DFT results

KBa$_7$Hf$_8$N$_{16}$ (R$\bar{3}$m), point defect $\mathrm{Va_{N}}^{×}$; r²SCAN; change in net magnetic moment per vacancy: 0.00 μ_B
ZnPdSe$_2$ (P4$_2$/mmc), point defect $\mathrm{Va_{Se}}^{×}$; r²SCAN; change in net magnetic moment per vacancy: 0.17 μ_B
Li2FeAlO4 (P2/m), neutral O vacancy; r2SCAN+U; change in net magnetic moment per vacancy: 2 μ_B
Mg$_{32}$Pt$_{17}$ (P$\bar{4}$m2), point defect $\mathrm{Va_{Pt}}^{×}$; r²SCAN; change in net magnetic moment per vacancy: 0.00 μ_B
MnRu3Ga4 (Im-3m), neutral Mn vacancy; r²SCAN; change in net magnetic moment per vacancy: 4.54 μ_B
HfNbC$_2$ (R$\bar{3}$m), point defect $\mathrm{Va_{C}}^{×}$; r²SCAN; change in net magnetic moment per vacancy: 0.00 μ_B
Al$_2$SbTe (P$\bar{3}$m1), point defect $\mathrm{Va_{Te}}^{×}$; r2SCAN+rVV10; change in net magnetic moment per vacancy: 0.74 μ_B
BaYCuTe$_3$ (Cmcm), point defect $\mathrm{Va_{Te}}^{×}$; r2SCAN+rVV10; change in net magnetic moment per vacancy: 0.00 μ_B
Al$_3$SbTe$_3$ (R3m), point defect $\mathrm{Va_{Al}}^{×}$; r2SCAN+rVV10; change in net magnetic moment per vacancy: 0.00 μ_B
Fe$_2$NiPt$_2$Cu (Fdd2), point defect $\mathrm{Va_{Fe}}^{×}$; r²SCAN; change in net magnetic moment per vacancy: -3.02 μ_B
KCdP (P63/mmc), neutral Cd vacancy; r²SCAN; change in net magnetic moment per vacancy: 0.00 μ_B
Lu$_2$ZnSe$_4$ (R$\bar{3}$m), point defect $\mathrm{Va_{Se}}^{×}$; r²SCAN; change in net magnetic moment per vacancy: 0.00 μ_B
Li$_2$SnV$_2$O$_6$ (Pnma), point defect $\mathrm{Va_{V}}^{×}$; r2SCAN+U; change in net magnetic moment per vacancy: 3 μ_B
WFePt$_2$ (P4/mmm), point defect $\mathrm{Va_{Fe}}^{×}$; r²SCAN; change in net magnetic moment per vacancy: 3.51 μ_B
InHf$_{29}$N$_{40}$ (C2/m), point defect $\mathrm{Va_{N}}^{×}$; r²SCAN; change in net magnetic moment per vacancy: 0.00 μ_B
Al2Ge3Se2 (R-3m), neutral Se vacancy; r2SCAN+rVV10; change in net magnetic moment per vacancy: 0.00 μ_B